Simulation summary

According to DFT-r2SCAN, Pb$_{2}$WO$_{5}$ [C2/m] has a calculated density of 7.98 g/cm3, an energy relative to competing phases of 5 meV/atom and an atomisation energy per atom of 5.35 eV per atom.
According to PySCF (PBE-D3), H2O on a Ge–Si dimer of Si(100) has a binding energy for molecular adsorption of 0.415 eV, a barrier height for hydrogen transfer of 0.321 eV, a binding energy of the dissociated molecule of 1.81 eV and an energy released on dissociation of 1.39 eV.
According to r2SCAN+rVV10, ThTe [Fm$\bar{3}$m] has a calculated density of 9.58 g/cm3, an atomisation energy per atom of 5.61 eV per atom and an electronic DOS g(E$_{F}$) of 0.791 per eV per atom. Measurements on ThTe (CsCl type, Pm-3m) find a density of 10.63 g/cm³ (X-ray density).
At the DFT code (r2SCAN) level, GaAs-based alloy (AlAs fraction: 32%, dopant: Be, doping level: 10^17.4/cm³, growth temp.: 900 °C, anion share: 0.5) shows a log10 of the hole concentration in cm⁻³ of 17.35, a log10(compensating charge concentration [cm^-3]) of 12.3 and a supersaturation in energy terms of -1.23 eV.
At the r2SCAN with independent particles and HSE06's gap, at 589 nm level, CdP$_{2}$O$_{6}$ [I$\bar{4}$] (gap: HSE06, wavelength: 589, thickness: 500) shows a n at 589 nm (for ħω < direct E$_{g}$) of 1.58 and a refractive-index anisotropy Δn at 589 nm (when below the direct energy gap) of 0.030.
At the DFT code (PBEsol) level, HfO2: monoclinic HfO2 with 3 O added, in charge state −2, structure bbebb6 shows an E$_{rel}$ (start = 0) of -0.39 eV.
At the DD-r2SCANH level, C$_{5}$H$_{3}$O$_{4}$ [P2$_{1}$/c] shows a calculated energy gap of 6.45 eV.
At the the study of a defect in DD-RSH-CAM (on r2SCAN's structures) level, a H interstitial defect (H$_\text{i}$) in BeGa$_{2}$O$_{4}$ [I$\bar{4}$2d] shows a donor level below the conduction band minimum (DD-RSH-CAM) of 0.94 eV, a DD-RSH-CAM acceptor ionisation energy of the defect, measured from the valence band edge of 5.58 eV and a min(E$_{T}$ − E$_{V}$, E$_{C}$ − E$_{T}$) for the deepest defect level in DD-RSH-CAM of 0.94 eV.
According to DFT-r2SCAN, Pd$_{9}$Tl$_{2}$Pb [I4mm] has a magnetic moment per atom of 0.00 Bohr magnetons per atom.
According to DFT-r2SCAN, Mg$_{2}$ZnCl$_{6}$ [Cm] has a magnetic moment per atom of 0.00 Bohr magnetons per atom.
At the DFT-r2SCAN level, Hf4Ge5Sb3 [P4mm] shows a calculated density of 9.87 g/cm3, an energy relative to competing phases of 50 meV/atom, an atomisation energy per atom of 4.83 eV per atom and an electronic DOS g(E$_{F}$) of 0.36 per eV per atom.
According to DFT-HSE06, PbThV$_{2}$O$_{8}$ [I$\bar{4}$] has a calculated smallest valence-to-conduction band separation at the same k-point of 3.75 eV.
At the DFT-r2SCAN level, PaIr2Si2 [I4/mmm] shows a magnetic moment per atom of 0.00 Bohr magnetons per atom.
At the r2SCAN+U level, a neutral missing O atom (V$_\text{O}$) in LiLa$_{2}$FeO$_{6}$ [R$\bar{3}$] shows a change in net magnetic moment per vacancy of 2 μB.
According to r2SCAN+rVV10, KCl$_{3}$ [Pnma] has a magnetic moment per atom of 0.00 Bohr magnetons per atom.
At the DFT-r2SCAN level, the (001) surface of TbNiSi2 [Cmcm] (no spin) shows a surface energy per unit area of 1.50 J m-2.
According to band alignment in G0W0 (on r2SCAN's bands), the (100) surface of defect chalcopyrite HgGa2S4 [I-4] has a quasiparticle ionisation energy (IE) from G_0W_0 of 8.04 eV and an EA (G0W0, most stable surface) of 5.01 eV.
At the DFT-r2SCAN level, TiGa$_{2}$ [I4$_{1}$/amd] shows a ΔH$_{f}$ of -0.48 eV per atom.
According to vdW-DF3-opt2, LaSiI [P-3m1] has a ΔH$_{f}$ of -1.15 eV per atom.
At the DFT-r2SCAN level, HoNi4As2 [P42/mnm] shows a ΔH$_{f}$ of -0.66 eV per atom.
According to DFT-r2SCAN, Nb on W's site in TlBiW2O8 [C2/c] has a room-temperature linewidth of the acceptor emission band of 0.78 eV and a Huang-Rhys factor of the defect of 16.8.
According to r2SCAN+D4, an YCl$_{3}$(041) slab [Cmcm] has a surface energy per unit area of 0.15 J m-2.
According to r2SCAN+rVV10, elpasolite Cs$_{2}$LiLuCl$_{6}$ has a self-trapping energy of the hole polaron of 0.75 eV and a self-trapped hole (STH) level above E$_{v}$ of 2.56 eV.
At the DFT-PBE level, LaTh$_{2}$ [P6/mmm] shows a magnetic moment per atom of 0.00 Bohr magnetons per atom.
At the HSE06+D3 level, CaSnI$_{4}$ [C2/m] shows a calculated energy gap of 2.69 eV.
According to DFT-r2SCAN, MgCu$_{4}$As$_{2}$ [R$\bar{3}$m] has a volume of 14.8 Å3/atom.
At the DFT-r2SCAN level, Ca$_{2}$Al$_{2}$GeO$_{7}$ [P$\bar{4}$2$_{1}$m] shows a calculated smallest valence-to-conduction band separation at the same k-point of 4.73 eV.
At the DFT code (PBEsol) level, BN: monolayer hexagonal BN with 1 C, 1 N and 1 H added, structure efd0af shows an E$_{rel}$ (start = 0) of 2.86 eV.
According to BEEF-vdW, Gd$_{3}$O$_{4}$Br [R$\bar{3}$m] has a ΔH$_{f}$ of -3.25 eV per atom.
According to DD-RSH-CAM with spin-orbit coupling, CaI$_{2}$ [P$\bar{3}$m1] has a calculated energy gap of 5.52 eV. When it is measured, the band gap is 6.0 eV.
At the DFT code (r2SCAN) level, MoS2, doped with 10^18.5 cm⁻³ Ta, grown at 800 °C with anion share 0.8 and 10^−4 bar of hydrogen, annealed at 675 °C (remark: hydrogen from H2 or its compound with the anion, whichever gives it the lower chemical potential) shows a log10 of the hole concentration in cm⁻³ of 18.02, a log₁₀ solid solubility (cm⁻³) of 20.68 and a supersaturation in energy terms of -1.01 eV.
According to an optimally tuned hybrid (PBE-based), CaVO$_{3}$(OH) [P1] has a calculated smallest vertical gap minus fundamental gap at the optimally tuned hybrid level of 0.09 eV, a short-range HFX fraction α$_{SR}$ (tuned) of 23.0 % and a spread of the WF selected for tuning of 1.22 Å².